Simulation summary

monoclinic Cr2CeNa3Se6 [C2/m]
functional: r2SCAN
4f orbital population per Ce atom (occupied states): 1.3
occupied Ce 4f band centre relative to EF: -0.32 eV

tetragonal ordered Hf0.75Zr0.25O2 [I-42m], Nb atom occupying a Zr lattice site
functional: r²SCAN with HSE06 band edges
donor level (+1/0) above Ev: 4.17 eV
donor ionization energy (+1/0): 1.99 eV
acceptor level (0/-1) below Ec: 1.56 eV

tetragonal PtRhMg2 [P4/mmm]
functional: r2SCAN
EFG Vzz (Pt): -8.97 ×10²¹ V/m²
electric field gradient asymmetry η at the platinum nucleus: 0.00

SrZr4(PO4)6 [R-3], Nb on Zr's site, site 6c at 0 0 0.36
functional: r²SCAN with HSE06 band edges
donor level (+1/0) above Ev: 4.22 eV
donor ionization energy (+1/0): 2.19 eV
acceptor ionization energy (0/-1): 5.26 eV
acceptor level (0/-1) below Ec: 1.15 eV
double acceptor level (-1/-2) above Ev: 6.20 eV
double acceptor level (-1/-2) below Ec: 0.21 eV

monoclinic EuCsAsS3 [P21/c]
functional: r²SCAN+U
Curie-Weiss temperature θCW: 1.4 K

tetragonal IrCo4Ti5 [P4/mmm]
functional: r²SCAN+SOC
anisotropy constant K: -0.40 MJ/m³
magnetic anisotropy ΔE: -0.085 meV per magnetic atom

BaPtH4 [Immm], at 300 K
functional: r2SCAN
heat-capacity-weighted anharmonic phonon linewidth as a percentage of frequency: 3.0

rynersonite (Ta2CaO6), hole carriers
functional: r²SCAN+SOC
remark: The holes are so heavy that they may hop rather than move in bands, which the calculation assumes
(PF/τ)_max (300 K): 11 ×10¹⁰ W/(m K² s)